CsCl-type NiAl(110) / about 10 Å of melt-quenched W2C / CsCl-type NiAl(110) junction, minimum-energy sample out of 3 small ones, bottom layer first, close-packed directions ∥ by PBEsol (remark: the same calculation in r2SCAN missed its lab check; a learned potential made the glass; the film is partly ordered) → rigid work of separation at the weakest rigid cut 3.60 J m-2, relaxed work of separation at the weakest rigid cut 3.33 J m-2, rigid work of separation (between the lower NiAl and the W2C) 4.56 J/m², rigid work of separation (between the W2C and the upper NiAl) 3.77 J/m²
C54 TiSi2(001) / about 10 Å of melt-quenched TaN / C54 TiSi2(001) junction, the lowest in energy of 3 small samples, listed from the bottom up, close-packed rows parallel, with a the shortest axis and c the longest by PBEsol (remark: the same calculation in r2SCAN missed its lab check; a learned potential made the glass) → rigid work of separation at the weakest rigid cut 3.97 J m-2, rigid work of separation (between the lower TiSi2 and the TaN) 4.43 J/m², rigid work of separation (between the TaN and the upper TiSi2) 4.41 J/m²
carborundum (P63mc), cleavage along the (01-12) plane, 4H polytype, cut dividing one atomic layer between the two surfaces, both C-terminated by r2SCAN (remark: not checked against measurements; may depend on the slab's thickness; this cut was chosen for its relaxed work, and a flat one may break fewer bonds) → unrelaxed work of separation (both surfaces combined) 9.26 J m-2, unrelaxed cleavage energy per broken bond 3.38 eV
CsCl-type NiAl(110) / about 10 Å of melt-quenched Ta3SiN2 / CsCl-type NiAl(110) junction, mean of 3 small samples, listed from the bottom up, close-packed rows parallel by r2SCAN (remark: this method missed its lab check; a learned potential made the glass) → rigid work of separation at the weakest rigid cut 3.48 J m-2, relaxed work of separation at the weakest rigid cut 2.71 J m-2
bcc W(110)/melt-quenched Ti2ON/bcc W(110) junction with a Ti2ON thickness of about 10 Å, minimum-energy sample out of 3 small ones, bottom layer first, close-packed directions ∥ by RPBE (remark: the same calculation in r2SCAN missed its lab check; a learned potential made the glass; the film has reacted with the leads) → rigid work of separation at the weakest rigid cut 3.03 J m-2, relaxed work of separation at the weakest rigid cut 1.06 J m-2, W_sep (rigid), lower W to Ti2ON 4.97 J m-2, rigid W_sep between the Ti2ON and the upper W 4.66 J m-2
bcc Mo(110)/melt-quenched W2B/bcc Mo(110) junction with a W2B thickness of about 10 Å, minimum-energy sample out of 3 small ones, bottom layer first, close-packed directions ∥ by PBEsol (remark: the same calculation in r2SCAN missed its lab check; a learned potential made the glass) → rigid work of separation at the weakest rigid cut 6.22 J m-2, relaxed work of separation at the weakest rigid cut 5.82 J m-2, W_sep (rigid), lower Mo to W2B 6.18 J m-2, rigid W_sep between the W2B and the upper Mo 6.89 J m-2
CsCl-type IrAl(110) / about 10 Å of melt-quenched TiN / CsCl-type IrAl(110) junction, minimum-energy sample out of 3 small ones, bottom layer first, close-packed directions ∥ by RPBE (remark: the same calculation in r2SCAN missed its lab check; a learned potential made the glass) → rigid work of separation at the weakest rigid cut 2.64 J m-2, relaxed work of separation at the weakest rigid cut 2.05 J m-2, rigid work of separation (between the lower IrAl and the TiN) 3.34 J/m², rigid work of separation (between the TiN and the upper IrAl) 2.64 J/m²
CsCl-type NiAl(110) / about 10 Å of melt-quenched Ti2ON / CsCl-type NiAl(110) junction, minimum-energy sample out of 3 small ones, bottom layer first, close-packed directions ∥ by r2SCAN (remark: this method missed its lab check; a learned potential made the glass) → rigid work of separation at the weakest rigid cut 2.87 J m-2, relaxed work of separation at the weakest rigid cut 2.24 J m-2, rigid work of separation (between the lower NiAl and the Ti2ON) 2.89 J/m², rigid work of separation (between the Ti2ON and the upper NiAl) 2.87 J/m²
Si-terminated fluorite CoSi2(111) / about 10 Å of melt-quenched TaN / Si-terminated fluorite CoSi2(111) junction, lowest-E of 3 small samples, bottom → top, close-packed rows ∥, leads aligned by RPBE (remark: the same calculation in r2SCAN missed its lab check; a learned potential made the glass) → rigid work of separation at the weakest rigid cut 2.68 J m-2, relaxed work of separation at the weakest rigid cut 2.10 J m-2, rigid work of separation (between the lower CoSi2 and the TaN) 2.68 J/m², rigid work of separation (between the TaN and the upper CoSi2) 3.66 J/m²
the bcc Mo(110) / about 7 Å of melt-quenched MoO2 / fcc Rh(111) junction, the lowest in energy of 3 small samples, listed from the bottom up, matched at 14:15 surface cells, strained by up to 1.7%, each crystal's close-packed rows turned from the last one's by 11° by RPBE (remark: the same calculation in r2SCAN missed its lab check; a learned potential made the glass) → rigid work of separation at the weakest rigid cut 0.94 J m-2, relaxed work of separation at the weakest rigid cut 0.15 J m-2, W_sep (rigid), lower Mo to MoO2 8.22 J m-2, rigid W_sep between the MoO2 and the upper Rh 5.00 J m-2
the MnP-type NiSi(010) / about 10 Å of melt-quenched TiN / MnP-type NiSi(010) junction, the lowest in energy of 3 small samples, listed from the bottom up, close-packed rows parallel by PBEsol (remark: the same calculation in r2SCAN missed its lab check; a learned potential made the glass) → rigid work of separation at the weakest rigid cut 3.32 J m-2, relaxed work of separation at the weakest rigid cut 2.62 J m-2, rigid work of separation (between the lower NiSi and the TiN) 3.71 J/m², rigid work of separation (between the TiN and the upper NiSi) 3.32 J/m²
CsCl-type NiAl(110) / about 10 Å of melt-quenched TaN / CsCl-type NiAl(110) junction, minimum-energy sample out of 3 small ones, bottom layer first, close-packed directions ∥ by PBEsol (remark: the same calculation in r2SCAN missed its lab check; a learned potential made the glass) → rigid work of separation at the weakest rigid cut 3.50 J m-2, relaxed work of separation at the weakest rigid cut 2.34 J m-2, rigid work of separation (between the lower NiAl and the TaN) 3.68 J/m², rigid work of separation (between the TaN and the upper NiAl) 3.50 J/m²
about 10 Å of melt-quenched Ta2ON sandwiched between fcc Cu(111) contacts, the lowest in energy of 3 small samples, listed from the bottom up, close-packed rows parallel, the two leads twinned by r2SCAN (remark: this method missed its lab check; a learned potential made the glass) → rigid work of separation at the weakest rigid cut 2.91 J m-2, relaxed work of separation at the weakest rigid cut 2.71 J m-2, W_sep (rigid), lower Cu to Ta2ON 3.41 J m-2, rigid W_sep between the Ta2ON and the upper Cu 4.31 J m-2
columbium carbide (Fm-3m), cleavage along the (211) plane, a cut that shares one atomic plane's atoms between the two sides, with C outermost on one side and Nb on the other by r²SCAN+rVV10 on r²SCAN geometries (remark: not checked against measurements; r2SCAN probably overstates the clean faces' magnetism; this cut was chosen for its relaxed work, and a flat one may break fewer bonds) → unrelaxed work of separation (both surfaces combined) 9.01 J m-2, ideal cleavage strength (rigid separation, estimated at the opening where the r2SCAN stress peaks) 55.2 GPa
CsCl-type NiAl(110) / about 10 Å of melt-quenched W2N / CsCl-type NiAl(110) junction, minimum-energy sample out of 3 small ones, bottom layer first, close-packed directions ∥ by PBEsol (remark: the same calculation in r2SCAN missed its lab check; a learned potential made the glass; the film has reacted with the leads) → rigid work of separation at the weakest rigid cut 3.33 J m-2, relaxed work of separation at the weakest rigid cut 2.12 J m-2, rigid work of separation (between the lower NiAl and the W2N) 3.33 J/m², rigid work of separation (between the W2N and the upper NiAl) 4.45 J/m²
bcc W(110)/melt-quenched W2C/bcc W(110) junction with a W2C thickness of about 10 Å, minimum-energy sample out of 3 small ones, bottom layer first, close-packed directions ∥ by r2SCAN (remark: this method missed its lab check; a learned potential made the glass; the film has reacted with the leads) → rigid work of separation at the weakest rigid cut 5.83 J m-2, relaxed work of separation at the weakest rigid cut 4.71 J m-2, W_sep (rigid), lower W to W2C 6.85 J m-2, rigid W_sep between the W2C and the upper W 5.83 J m-2
TiO2 (P42/mnm), cleavage on the (110) plane, rutile-type structure, cut between atomic planes 0.71 Å apart, with O outermost on both sides by r²SCAN+rVV10 on r²SCAN geometries (remark: not checked against measurements) → unrelaxed work of separation (both surfaces combined) 3.75 J m-2, ideal cleavage strength (rigid separation, estimated at the opening where the r2SCAN stress peaks) 27.6 GPa
bcc Mo(110)/melt-quenched W5Si3/bcc Mo(110) junction with a W5Si3 thickness of about 10 Å, minimum-energy sample out of 3 small ones, bottom layer first, close-packed directions ∥ by RPBE (remark: the same calculation in r2SCAN missed its lab check; a learned potential made the glass; the film is partly ordered) → rigid work of separation at the weakest rigid cut 4.22 J m-2, relaxed work of separation at the weakest rigid cut 3.34 J m-2, W_sep (rigid), lower Mo to W5Si3 4.89 J m-2, rigid W_sep between the W5Si3 and the upper Mo 4.80 J m-2
bcc Mo(110)/melt-quenched MoO2/bcc Mo(110) junction with a MoO2 thickness of about 7 Å, mean of 3 small samples, listed from the bottom up, close-packed rows parallel by r2SCAN (remark: this method missed its lab check; a learned potential made the glass; the film has reacted with the leads) → rigid work of separation at the weakest rigid cut 2.72 J m-2, relaxed work of separation at the weakest rigid cut 1.44 J m-2
hcp Ru(0001) / about 7 Å of melt-quenched TiO / hcp Ru(0001) junction, minimum-energy sample out of 3 small ones, bottom layer first, close-packed directions ∥ by RPBE (remark: the same calculation in r2SCAN missed its lab check; a learned potential made the glass) → rigid work of separation at the weakest rigid cut 3.27 J m-2, relaxed work of separation at the weakest rigid cut 1.43 J m-2, W_sep (rigid), lower Ru to TiO 4.80 J m-2, rigid W_sep between the TiO and the upper Ru 4.94 J m-2
bcc Mo(110) / about 10 Å of melt-quenched Ta / bcc Mo(110) junction, minimum-energy sample out of 2 small ones, bottom layer first, close-packed directions ∥ by PBEsol (remark: the same calculation in r2SCAN missed its lab check; a learned potential made the glass; the film has at least partly crystallized) → rigid work of separation at the weakest rigid cut 5.01 J m-2, relaxed work of separation at the weakest rigid cut 4.70 J m-2, rigid work of separation (between the lower Mo and the Ta) 6.14 J/m², rigid work of separation (between the Ta and the upper Mo) 6.17 J/m²
the CsCl-type IrAl(110) / about 10 Å of melt-quenched TaN / CsCl-type IrAl(110) junction, the lowest in energy of 3 small samples, listed from the bottom up, close-packed rows parallel by r2SCAN (remark: this method missed its lab check; a learned potential made the glass) → rigid work of separation at the weakest rigid cut 4.24 J m-2, relaxed work of separation at the weakest rigid cut 3.72 J m-2, rigid work of separation (between the lower IrAl and the TaN) 5.00 J/m², rigid work of separation (between the TaN and the upper IrAl) 4.67 J/m²
about 10 Å of melt-quenched TiN sandwiched between fcc Al(111) contacts, lowest-E of 3 small samples, bottom → top, close-packed rows ∥, leads aligned by RPBE (remark: the same calculation in r2SCAN missed its lab check; a learned potential made the glass; the film has reacted with the leads) → rigid work of separation at the weakest rigid cut 1.34 J m-2, relaxed work of separation at the weakest rigid cut 1.32 J m-2, W_sep (rigid), lower Al to TiN 6.18 J m-2, rigid W_sep between the TiN and the upper Al 3.94 J m-2
CsCl-type RuAl(110) / about 5 Å of melt-quenched TiN / CsCl-type RuAl(110) junction, minimum-energy sample out of 3 small ones, bottom layer first, close-packed directions ∥ by RPBE (remark: the same calculation in r2SCAN missed its lab check; a learned potential made the glass; the film has reacted with the leads) → rigid work of separation at the weakest rigid cut 3.02 J m-2, relaxed work of separation at the weakest rigid cut 1.80 J m-2, rigid work of separation (between the lower RuAl and the TiN) 3.02 J/m², rigid work of separation (between the TiN and the upper RuAl) 3.32 J/m²